Calculated properties

Crystal & Symmetry & Functional & Lowest optical-branch frequency at the BZ center (negative for an imaginary mode) [1/cm] \\
\hline
tetragonal ZnCuO$_{2}$ & P4/mmm, tetragonal & SevenNet-l3i5 (machine-learned potential) & -265.6 \\